## Li₄OI₂ (space group I4/mmm), freestanding sheet, thickness of 3 layers
PBE+D3(BJ) results
electron affinity: 1.7 eV

## Pt4SeS7, sheet
HSE06@PBE results
remark: doubtful
electron affinity: 4.4 eV

## potassium chloride (KCl), (001) face, 15.6 Å thick layer
PBE+D3(BJ) results
electron affinity: 1.2 eV
measured: KCl (Fm-3m): electron affinity = 0.4 eV

## InGaPAs(112̄0) surface (space group P3m1), 8.3 Å thick layer
PBE+D3 results
electron affinity: 3.9 eV

## GaAlPSb(112̄0) surface (space group R3m), 4.1 Å thick layer
DFT (PBE) results
electron affinity: 3.7 eV

## Bi₂Sb₂S₃Te₃, freestanding sheet
PBE+D3(BJ) results
electron affinity: 4.7 eV

## HgZnSe2 (space group P63mc), (10-10) surface, 3.6 Å film
r2SCAN+D3(BJ) results
electron affinity: 4.2 eV

## cadmium telluride (CdTe), (110) face, 11.7 Å thick layer
DFT (PBE) results
electron affinity: 4.0 eV
measured: CdTe (zinc blende, F-43m): electron affinity = 4.28 eV (300 K)

## NaLiS₂(010) surface (space group C2/m), 4.6 Å thick layer
DFT (PBEsol) results
electron affinity: 3.4 eV

## GaAlO₃(0001) surface (space group R3̄), 17.7 Å thick layer
DFT (PBE) results
electron affinity: 2.7 eV

## AgBiSCl₂(100) surface (space group Cmcm), 8.0 Å thick layer
DFT (PBE) results
electron affinity: 4.6 eV

## CdZnS₂, thin (112̄0)-oriented layer, slab thickness of about 8 Å, surface indexed in the ordered cell
DFT (PBEsol) results
electron affinity: 4.0 eV

## Ga₂S₂Se(010) surface (space group Cc), 9.8 Å thick layer
DFT (PBEsol) results
electron affinity: 4.5 eV

## HfTiS₄(010) surface (space group Pc), 12.4 Å thick layer
DFT (r2SCAN) results
electron affinity: 5.2 eV

## Sc₂InN₃(101̄0) surface (space group P3̄m1), 14.0 Å thick layer
DFT (PBEsol) results
electron affinity: 3.4 eV

## HgMg₃S₂Se₂(112̄0) surface (space group P3m1), 10.4 Å thick layer
DFT-LDA results
electron affinity: 4.4 eV

## CdSb (space group Pbca), (001) surface, 17.1 Å film
hybrid DFT (HSE06) results
electron affinity: 3.8 eV

## B1 lithium chloride(001) surface, 5.1 Å thick layer
DFT-LDA results
electron affinity: 1.5 eV

## MgCd₃S₂Se₂(010) surface (space group Cm), 6.3 Å thick layer
HSE06@PBE results
electron affinity: 3.7 eV

## MgCd₂Se₃(101̄0) surface (space group P6₃mc), 7.5 Å thick layer
DFT (PBE) results
electron affinity: 4.2 eV

## Ta2O5 (space group Cmmm), (010) surface, 12.9 Å film
PBE0@PBE results
electron affinity: 3.7 eV
measured: Ta2O5 (phase not stated): electron affinity = 3.3 eV

## Ga₂PAs(112̄0) surface (space group R3m), 5.8 Å thick layer
DFT-LDA results
electron affinity: 5.2 eV

## rhombohedral bismuth(0001) surface, 3.9 Å thick layer
PBEsol+SOC results
electron affinity: 4.0 eV

## tetrarooseveltite (bismuth arsenate), (001) face, 5.8 Å thick layer
LAK results
electron affinity: 4.2 eV

## SnSiGe₂(110) surface (space group I4̄2d), H-terminated 6.3 Å slab
DFT (PBE) results
electron affinity: 3.5 eV

## In2GaN3 (space group Cmc21), (100) surface, 5.2 Å film
DFT (PBEsol) results
electron affinity: 4.8 eV

## GeSiO4 (space group P-421m), (001) surface, 11.1 Å film
DFT (PBEsol) results
electron affinity: 5.5 eV

## aluminum tantalate (AlTaO₄) (space group Pbcn), (010) face, 5.6 Å thick layer
DFT (PBEsol) results
electron affinity: 3.1 eV

## ZnPbCl₆, freestanding sheet
DFT-LDA results
electron affinity: 6.5 eV

## PZT 50/50 (Pb₂ZrTiO₆) (space group Amm2), (010) face, 16.0 Å thick layer
DFT-LDA results
electron affinity: 3.5 eV

## Mg₃SSe₂(112̄0) surface (space group P3m1), 4.2 Å thick layer
DFT (PBE) results
electron affinity: 3.3 eV

## YScInN₃(010) surface (space group Imm2), 7.0 Å thick layer
r2SCAN+rVV10 results
electron affinity: 2.4 eV